Calculated properties

Crystal  System  Functional  Remark  Reacting H-C distance at the transition state [Å]  Reacting Mo-O distance at the transition state [Å]  Reacting O-H distance at the transition state [Å]  Reacting Mo-C distance at the transition state [Å]
amorphous SiO2 with 4.1 OH per nm²  reaction O-H* + Mo(PhEt)2 → O-Mo(PhEt)(PhEt·H)* (Mo(PhEt)2 = bis(ethylbenzene)molybdenum) at a full inhibitor layer of acetic acid (bound by AcOH + OH* → C2H3O2* + H2O; 3.4 per nm²), less one molecule per cell,, 1.45 nm² cell  r2SCAN+rVV10  an unconfirmed saddle; one patch of a glass that a learned potential made; the slab has a lower form  1.48  2.34  1.23  2.41